Simulation summary

[r2SCAN+rVV10] Ag3Co3SeS5 (Cm): directionally averaged hole effective mass (harmonic mean) = 1.103 m_0
[DFT-r2SCAN] Hf2MoRu (P4/mmm): electronic density of states near the Fermi level (within about 0.2 eV) = 0.987 states/eV per atom, ⟨vF⟩ = 4.580 10⁵ m/s, G_Hill = 67.12 GPa, aggregate Young's modulus Y (VRH) = 180.0 GPa, C11 = 263.9 GPa, C12 = 168.1 GPa
[HSE12s] Au2AgIn2Sn (P-4m2): average volume per atom = 23.4 Å³/atom
[MACE-MPA-0 (machine-learned potential)] MgNb2O6 (C2/m): G_Hill = 43.23 GPa, aggregate Young's modulus Y (VRH) = 113.5 GPa, energy per atom referenced to the Pbcn structure = 49.11 meV/atom, Voigt-Reuss-Hill Poisson ratio ν_VRH = 0.313, longitudinal wave speed cL in a polycrystal = 6.043 km/s, speed of sound (shear waves, polycrystal) = 3.153 km/s